compound & case & functional & remark & result \\
\hline
clean AlN(000-1)-2×2 with Al adatoms & reaction NH3(g) → NH2* + H* (dissociative adsorption; NH2 goes to the Al adatom and H to the N rest atom) at an adatom and the nearest rest atom (bare Al and bare N), 1.00 nm² cell & transition-state theory on rev-vdW-DF2//r2SCAN+rVV10 & r2SCAN+rVV10 missed its lab check on barriers & log10(k/s⁻¹) from the adsorbed state at 1100 °C 11.0; log10(k/s⁻¹) from the adsorbed state at 1350 °C 11.1; log10(k/s⁻¹) from the adsorbed state at 1600 °C 11.2 \\
Nb(110) with 3.3 F per nm² on its terrace & etch step *NbF2 + *F → NbF3(g) (the Nb is an adatom, and takes F from the terrace), 1.23 nm² cell & transition-state theory on RPBE//r2SCAN+rVV10 & not checked against measurements; the products lie above the transition state & log10(k [s⁻¹]) of the activated step at 25 °C 2.5; log10(k [s⁻¹]) of the activated step at 250 °C 7.1; log10(k [s⁻¹]) of the activated step at 600 °C 9.5 \\
Si₀.₅Ge₀.₅(100)-(2×1) slab with every dimer atom bonded to a single Cl & etch step (*Ge)GeCl3 + Cl(g) → *Ge• + GeCl4(g) (Cl• breaking the last Ge-Ge back bond; once the site has reacted with 2 Cl2), at a site where one Ge atom starts bonded to Cl at 2.17, Cl at 2.17, Cl at 2.18, Ge at 2.57 Å, 1.22 nm² cell & transition-state theory on RPBE//r2SCAN+rVV10 & r2SCAN+rVV10 missed its lab check on barriers; a lower path may exist; includes the strain of a crowded layer; one random arrangement of the alloy; semilocal DFT tends to lower or remove radicals' barriers & log10(k/s⁻¹) from the adsorbed state at 25 °C 5.1 \\
β-Si₃N₄(0001) bearing 6.0 NH₂ groups and 6.0 NH groups per nm² & reaction N-Zr(C5H5)(NMe2)2* + NH3 → N-Zr(C5H5)(NH2)(NMe2)* + HNMe2 (co-reactant's ligand exchange; following N-H* + ZrCp(NMe2)3 → N-Zr(C5H5)(NMe2)2* + HNMe2; the grafted Zr is bonded to one NH of the surface), 1.50 nm² cell & transition-state theory on ωB97M-V//r2SCAN+rVV10 & r2SCAN+rVV10 missed its lab check on barriers & log10(k/s⁻¹) from the adsorbed state at 300 °C 7.1; log10(k/s⁻¹) from the adsorbed state at 400 °C 8.0 \\
otherwise H-covered Ge(110) & reaction CH3* + H* → CH4(g) (recombinative desorption) at two bonded surface atoms (Ge-CH3 and Ge-H), 1.36 nm² cell & transition-state theory on r2SCAN+rVV10 & this method missed its lab check on barriers; a higher saddle may lie on the way; the surface rearranged as it relaxed & common logarithm of the reaction rate constant over the barrier (s⁻¹) at T = 300 °C -8.6; common logarithm of the reaction rate constant over the barrier (s⁻¹) at T = 400 °C -5.3; common logarithm of the reaction rate constant over the barrier (s⁻¹) at T = 500 °C -2.9 \\
otherwise hydrogen-terminated Si(001) 2x1 surface & reaction Br* + H* → HBr(g) (recombinative desorption) at neighbouring atoms of two dimers in one row (Si-Br and Si-H), 2.36 nm² cell & transition-state theory on rev-vdW-DF2//r2SCAN+rVV10 & r2SCAN+rVV10 missed its lab check on barriers; the products lie above the transition state & common logarithm of the reaction rate constant over the barrier (s⁻¹) at T = 400 °C -5.7; common logarithm of the reaction rate constant over the barrier (s⁻¹) at T = 600 °C -1.2; common logarithm of the reaction rate constant over the barrier (s⁻¹) at T = 800 °C 1.7; common logarithm of the reaction rate constant over the barrier (s⁻¹) at T = 1000 °C 3.6 \\
Si(001)-(2×1):H with one Sn atom in the nearest like top-layer position not directly bonded to the reaction site, which is itself not part of the H coverage & reaction SiHCl3(g) → SiHCl2* + Cl* (dissociative adsorption) at the two atoms of one dimer (bare Si and bare Si), 2.36 nm² cell & transition-state theory on rev-vdW-DF2//r2SCAN+rVV10 & r2SCAN+rVV10 missed its lab check on barriers & log10(k/s⁻¹) from the adsorbed state at 800 °C 10.9; log10(k/s⁻¹) from the adsorbed state at 1000 °C 11.1 \\
clean Ge(001)-(2×1) apart from the reaction site & reaction SiH2Cl* → SiH2* + Cl* (decomposition of an adsorbed fragment; the group's Cl moves to a surface Ge atom that is three or more bonds from its site, and its Si atom bonds to a surface Ge atom that is two bonds from its site) at the two atoms of one dimer (Ge-SiH2Cl and Sn-Cl), 2.56 nm² cell & transition-state theory on RPBE//r2SCAN+rVV10 & r2SCAN+rVV10 missed its lab check on barriers; a higher saddle may lie on the way; a lower path may exist; a state with two lone dangling bonds may have a lower, spin-polarized form; other bonds change too & common logarithm of the reaction rate constant over the barrier (s⁻¹) at T = 300 °C 0.6; common logarithm of the reaction rate constant over the barrier (s⁻¹) at T = 400 °C 2.3; common logarithm of the reaction rate constant over the barrier (s⁻¹) at T = 500 °C 3.6 \\